{"compound": "CoCuSnBi", "space_group": "P3m1", "system": "(112̄0)-oriented surface, 4.1 Å slab", "method": "SevenNet-l3i5 (machine-learned potential)", "surface energy σ [J m-2]": 0.7}
{"compound": "RhCo", "space_group": "P3̄m1", "system": "(101̄0)-oriented surface, 6.8 Å slab", "method": "DFT-PBEsol", "surface energy σ [J m-2]": 2.7}
{"compound": "HfTi₂CrC₄", "space_group": "C2/m", "system": "(010)-oriented surface, 4.6 Å slab", "method": "SevenNet-l3i5 (machine-learned potential)", "surface energy σ [J m-2]": 3.2}
{"compound": "RhAsTe", "space_group": "P21/c", "system": "(010) surface, 6.2 Å film", "method": "DFT (r2SCAN)", "surface energy σ [J m-2]": 1.0}